First-principles data

HSE06 + SOC run on titanium platinum gallium antimonide (Ti2Pt2GaSb) in No. 122 finished: undoped conductivity σ divided by scattering time τ at 600 K = 2.6e-05 ×10¹⁸ per Ω m s
HSE06 + SOC run on BaGeS2 in P21/c, electrons finished: maximum PF/τ at room temperature with a Seebeck coefficient of at least 100 μV/K in magnitude = 8.9 ×10¹⁰ W/(m K² s)
r2SCAN + SOC run on SrIrIn4 in Pmma, electrons (remark: The undoped crystal's own electrons and holes change the coefficient by 10 μV/K or more up to 10²¹ per cm³ at 300 K, up to 10²¹ at 600 K and up to 10²¹ at 900 K, and the second set's often at heavier doping and lower temperature too. Those values, of which some even have their sign reversed, hang on the overlap, and on giving electrons and holes the same relaxation time) finished: 300 K Seebeck coefficient when doped to 1e+18 carriers per cubic centimeter = 2 μV/K, 300 K Seebeck coefficient when doped to 1e+19 carriers per cubic centimeter = 2 μV/K
r2SCAN+rVV10 shifted to the HSE06 gap run on potassium chloride (KCl2) in No. 12 finished: νd = 11